[r2SCAN+rVV10] C14H7NaO8 (P-1, No. 2): bulk modulus divided by modulus of rigidity = 2.16, longitudinal sound velocity = 4.40 km/s, vt = 2.35 km/s, average speed of sound = 2.63 km/s, TD = 370 K, minimum lattice thermal conductivity = 1.1 W/m-K
[r2SCAN+rVV10] RbAu3Se2 (P-3m1): bulk modulus divided by modulus of rigidity = 2.41, longitudinal sound velocity = 1.98 km/s, vt = 1.02 km/s, average speed of sound = 1.15 km/s, TD = 113 K, minimum lattice thermal conductivity = 0.24 W/m-K
[DFT-r2SCAN] FeNiAs4 (P2/m) (remark: metallic, and in good metals electrons carry most of the heat): bulk modulus divided by modulus of rigidity = 1.49, longitudinal sound velocity = 5.75 km/s, vt = 3.42 km/s, average speed of sound = 3.79 km/s, TD = 450 K, minimum lattice thermal conductivity = 1.1 W/m-K
[DFT-r2SCAN] Cr2AlC (R3m) (remark: metallic, and in good metals electrons carry most of the heat): bulk modulus divided by modulus of rigidity = 1.29, longitudinal sound velocity = 8.06 km/s, vt = 4.97 km/s, average speed of sound = 5.48 km/s, TD = 729 K, minimum lattice thermal conductivity = 2.0 W/m-K; vs expt.: Cr2AlC (211 MAX phase, P63/mmc): longitudinal speed of sound = 7550 m/s, transverse speed of sound = 4770 m/s, Debye temperature = 648 K (calorimetric)
[DFT-r2SCAN] ZnS2 (Pa-3, No. 205): bulk modulus divided by modulus of rigidity = 1.98, longitudinal sound velocity = 5.75 km/s, vt = 3.16 km/s, average speed of sound = 3.53 km/s, TD = 404 K, minimum lattice thermal conductivity = 1.0 W/m-K
[DFT-r2SCAN] Pd4Zn3Al2 (C2/m, No. 12) (remark: metallic, and in good metals electrons carry most of the heat): bulk modulus divided by modulus of rigidity = 2.91, longitudinal sound velocity = 5.01 km/s, vt = 2.43 km/s, average speed of sound = 2.73 km/s, TD = 337 K, minimum lattice thermal conductivity = 0.94 W/m-K
[DFT-r2SCAN] Ta4CSe5 (C2/m, No. 12) (remark: metallic, and in good metals electrons carry most of the heat): bulk modulus divided by modulus of rigidity = 1.35, longitudinal sound velocity = 3.77 km/s, vt = 2.30 km/s, average speed of sound = 2.54 km/s, TD = 282 K, minimum lattice thermal conductivity = 0.65 W/m-K
[r2SCAN+U] Cr2UO6 (P-31m, No. 162): bulk modulus divided by modulus of rigidity = 2.46, longitudinal sound velocity = 6.82 km/s, vt = 3.50 km/s, average speed of sound = 3.92 km/s, TD = 523 K, minimum lattice thermal conductivity = 1.5 W/m-K
[r2SCAN+U] NaCrW2O8 (P2/c, No. 13): bulk modulus divided by modulus of rigidity = 1.95, longitudinal sound velocity = 5.10 km/s, vt = 2.82 km/s, average speed of sound = 3.14 km/s, TD = 413 K, minimum lattice thermal conductivity = 1.2 W/m-K
[r2SCAN+rVV10] C22H18O8Zn (C2, No. 5): bulk modulus divided by modulus of rigidity = 2.64, longitudinal sound velocity = 3.42 km/s, vt = 1.71 km/s, average speed of sound = 1.92 km/s, TD = 267 K, minimum lattice thermal conductivity = 0.83 W/m-K
[DFT-r2SCAN] SrGaAlS4 (P4/nbm, No. 125): bulk modulus divided by modulus of rigidity = 1.58, longitudinal sound velocity = 4.79 km/s, vt = 2.80 km/s, average speed of sound = 3.11 km/s, TD = 322 K, minimum lattice thermal conductivity = 0.70 W/m-K
[r2SCAN+U] Ruddlesden-Popper K3Ni2F7: bulk modulus divided by modulus of rigidity = 2.01, longitudinal sound velocity = 5.44 km/s, vt = 2.98 km/s, average speed of sound = 3.32 km/s, TD = 409 K, minimum lattice thermal conductivity = 1.1 W/m-K
[DFT-r2SCAN] Zr3Ru4Zn (R-3m, No. 166) (remark: metallic, and in good metals electrons carry most of the heat): bulk modulus divided by modulus of rigidity = 2.38, longitudinal sound velocity = 5.63 km/s, vt = 2.92 km/s, average speed of sound = 3.27 km/s, TD = 384 K, minimum lattice thermal conductivity = 0.99 W/m-K
[DFT-r2SCAN] CuZnGa2 (P21/m) (remark: metallic, and in good metals electrons carry most of the heat): bulk modulus divided by modulus of rigidity = 5.06, longitudinal sound velocity = 3.92 km/s, vt = 1.55 km/s, average speed of sound = 1.76 km/s, TD = 211 K, minimum lattice thermal conductivity = 0.63 W/m-K
[DFT-r2SCAN] Pt7Zn12 (Pbam) (remark: metallic, and in good metals electrons carry most of the heat): bulk modulus divided by modulus of rigidity = 2.75, longitudinal sound velocity = 4.31 km/s, vt = 2.13 km/s, average speed of sound = 2.39 km/s, TD = 291 K, minimum lattice thermal conductivity = 0.80 W/m-K
[DFT-r2SCAN] YNb2Ga2 (I4/mmm, No. 139) (remark: metallic, and in good metals electrons carry most of the heat): bulk modulus divided by modulus of rigidity = 3.98, longitudinal sound velocity = 4.68 km/s, vt = 2.03 km/s, average speed of sound = 2.30 km/s, TD = 253 K, minimum lattice thermal conductivity = 0.67 W/m-K
[DFT-r2SCAN] CaZnP2O7 (P21/c): bulk modulus divided by modulus of rigidity = 1.87, longitudinal sound velocity = 6.07 km/s, vt = 3.39 km/s, average speed of sound = 3.78 km/s, TD = 492 K, minimum lattice thermal conductivity = 1.4 W/m-K
[DFT-r2SCAN] TaRuIrZn (F-43m, No. 216): bulk modulus divided by modulus of rigidity = 2.10, longitudinal sound velocity = 5.33 km/s, vt = 2.88 km/s, average speed of sound = 3.21 km/s, TD = 391 K, minimum lattice thermal conductivity = 1.0 W/m-K
[DFT-r2SCAN] NdCoGe2 (Cmcm, No. 63) (remark: metallic, and in good metals electrons carry most of the heat): bulk modulus divided by modulus of rigidity = 1.88, longitudinal sound velocity = 4.65 km/s, vt = 2.60 km/s, average speed of sound = 2.89 km/s, TD = 325 K, minimum lattice thermal conductivity = 0.78 W/m-K
[DFT-r2SCAN] CaMg2Zn3 (P63/mmc, No. 194) (remark: metallic, and in good metals electrons carry most of the heat): bulk modulus divided by modulus of rigidity = 1.82, longitudinal sound velocity = 4.56 km/s, vt = 2.57 km/s, average speed of sound = 2.86 km/s, TD = 314 K, minimum lattice thermal conductivity = 0.73 W/m-K
[DFT-r2SCAN] BaBiO(BO3) (Pnma): bulk modulus divided by modulus of rigidity = 1.76, longitudinal sound velocity = 3.83 km/s, vt = 2.18 km/s, average speed of sound = 2.42 km/s, TD = 289 K, minimum lattice thermal conductivity = 0.73 W/m-K
[DFT-r2SCAN] HfZrTiNi4As4 (Pm, No. 6) (remark: metallic, and in good metals electrons carry most of the heat): bulk modulus divided by modulus of rigidity = 2.00, longitudinal sound velocity = 5.43 km/s, vt = 2.97 km/s, average speed of sound = 3.31 km/s, TD = 396 K, minimum lattice thermal conductivity = 1.0 W/m-K
[r2SCAN+U+rVV10] O1-CoO2 (P-3m1, No. 164): bulk modulus divided by modulus of rigidity = 1.78, longitudinal sound velocity = 5.17 km/s, vt = 2.93 km/s, average speed of sound = 3.26 km/s, TD = 453 K, minimum lattice thermal conductivity = 1.3 W/m-K
[DFT-r2SCAN] ZrPd (Cmcm, No. 63) (remark: metallic, and in good metals electrons carry most of the heat): bulk modulus divided by modulus of rigidity = 4.02, longitudinal sound velocity = 4.76 km/s, vt = 2.06 km/s, average speed of sound = 2.33 km/s, TD = 259 K, minimum lattice thermal conductivity = 0.69 W/m-K